First-principles data

The (11-20) surface of CuMnSe2 [R-3m] (3.7 Å film) was studied in PBE, where its calculated band gap equals 0.0 eV.
Within PBE, the (110) face of tetragonal ordered Na0.5Li0.5Cl [#123] (film 8.1 angstroms in thickness) is found to have a CBM depth below vacuum of 1.4 eV.
A neutral yttrium vacancy in AlB2-type YB2 (24-atom supercell, Y-rich conditions) was studied in r2SCAN+rVV10 (remark: doubtful: it includes the strain energy of another functional's geometry), where its formation energy E_f equals 4.9 eV.
Within PBEsol, a neutral Ag vacancy in AgAuO [Cmme] (24-atom cell, from the pure elements) is found to have a formation energy E_f of 0.4 eV.
orthorhombic Si8C7N [#42] (dopants close together) was studied in PBEsol (remark: doubtful), where its pair interaction energy (negative = attractive) equals 0.443 eV.
Within r2SCAN+rVV10, the (100) face of orthorhombic PdPtGeSi [#31] (film 7.2 angstroms in thickness) (remark: doubtful: it includes the strain energy of another functional's geometry) is found to have a surface energy of 1.6 J m⁻².
Within PBEsol, Co3Ag [Pm-3m] is found to have a magnetic moment per atom of 1.3 μ_B/atom.
Germanium replacing phosphorus in zinc blende GaP (1 out of 16) was studied in PBE (remark: doubtful: it includes the strain energy of another functional's geometry), where its substitution energy E_sub equals 1.6 eV.
Within PBE, the (110) surface of Ti2PdZn [P4/mmm] (9.0 Å film) is found to have a density of electronic states g(E) within roughly 0.2 eV on either side of the Fermi level of 1.508 states/eV per atom.
Within PET-OMat-S+D3(BJ) (machine-learned potential), bromine replacing sulfur (site 1 of 3) in trigonal ordered Hf0.5Zr0.5S1.5Se0.5 [#156] (1 out of 12) is found to have a substitution energy E_sub of 0.2 eV.
Within r²SCAN, a (0001) film of Ti (~9 Å thick, outermost Ti replaced by Ag) is found to have a vacuum work function of 3.8 eV.
P substituting for C in CoMnCTe [Pmn21] (1 in 8) was studied in PBEsol, where its density of electronic states g(E) within roughly 0.4 eV on either side of the Fermi level equals 0.665 states/eV per atom, its spin polarization near the Fermi level equals -11.44 %, its total magnetization of the cell equals 16.02 Bohr magnetons and its largest on-site spin moment equals 2.288 Bohr magnetons.
Within PBE, phosphorus replacing selenium (next to 2 Sc and 2 Zr) in orthorhombic ZrSc2As2Se2 [#47] (1 out of 8) is found to have a substitution energy E_sub of 1.0 eV.
The (001) surface of InGaBi2 [P-4m2] (4.8 Å film) was studied in vdW-DF-cx (remark: doubtful), where its density of electronic states g(E) within roughly 0.2 eV on either side of the Fermi level equals 0.308 states/eV per atom.
Within optB86b-vdW, the (110) face of zinc blende Si0.5Ge0.5 (H-passivated thin film, t = 21.8 Å) is found to have a calculated band gap of 0.8 eV. Experimentally, Si0.5Ge0.5 (alloy, amorphous) has an optical gap of 1.43 eV (film, hydrogenated a-Si,Ge:H, about 50 at.% Ge, magnetron sputtered, Tauc plot).
The (100) face of monoclinic FeCo [#12] (film 16.9 angstroms in thickness) was studied in PBE, where its surface energy equals 2.5 J m⁻².
Within PBE+U, the (110) face of β-V2Mn2O7 (film 15.3 angstroms in thickness) is found to have a magnetic moment per atom of 0.9 μ_B/atom.
Within PBEsol, neutral interstitial oxygen in half-Heusler NiScSb (24-atom supercell) is found to have a maximum atomic displacement in the host lattice of 0.455 Å.
Gallium replacing silicon in tetragonal WSi2 (1 out of 18) was studied in revPBE (remark: doubtful), where its density of electronic states g(E) within roughly 0.4 eV on either side of the Fermi level equals 0.173 states/eV per atom.
chalcopyrite GaAgS2 [#122] was studied in HSE06@PBE, where its calculated band gap equals 2.2 eV. Experiment gives it a band gap of 2.55 eV (chalcopyrite).
monoclinic ordered Sc0.6In0.2Ga0.2N [#8] was studied in SevenNet-0 (machine-learned potential), where its ΔH_f equals -1.1 eV atom⁻¹.
Within PBE+D3(BJ), monoclinic ordered Hf0.75Zr0.25S2 [#10] is found to have a mean spacing of neighbouring layers of 5.747 Å.
Within PBEsol, a neutral carbon-on-silicon antisite in tetragonal SiC [#119] (32-atom supercell at +1% equibiaxial strain parallel to (001), Si-rich growth conditions) is found to have a formation energy E_f of 4.1 eV.
Within PBE0@PBE, the (110) face of tetragonal ordered In0.5Al0.5N [#122] (film 5.0 angstroms in thickness) is found to have a CBM depth below vacuum of 3.8 eV.
The (001) face of alpha-Sn [#227] (H-passivated thin film, t = 6.5 Å) was studied in PBE+D3(BJ), where its ionization energy equals 4.9 eV.
K2Sb2HfS6 [P-3] was studied in LDA, where its calculated width of the largest electronic gap close to E_F equals 1.733 eV and its calculated HOMO-LUMO gap equals 1.733 eV.
Within PET-MAD-S 1.6 (machine-learned potential), monoclinic InAgNI [#5] is found to have an average volume per atom of 24 Å3/atom.
tetragonal TaK2SbO6 [#123] was studied in PBE, where its average volume per atom equals 13 Å3/atom.
Within r2SCAN+rVV10, a neutral chlorine vacancy in hexagonal LaCl3 (24-atom supercell, La-rich conditions) (remark: doubtful: it includes the strain energy of another functional's geometry) is found to have a formation energy E_f of 0.6 eV.
Within MACE-MPA-0 (machine-learned potential), TlInHfZrO6 [Cm] is found to have an average volume per atom of 21 Å3/atom.
Within MACE-MPA-0+D3(BJ) (machine-learned potential), a neutral silicon vacancy in rhombohedral ZnSiO3 [#155] (40 atoms per supercell, pure elements as reference) is found to have a formation energy E_f of 11.0 eV.
The (100) face of tetragonal In3P2As [#119] (film 6.4 angstroms in thickness) was studied in HSE06@PBE, where its ionization energy equals 5.5 eV.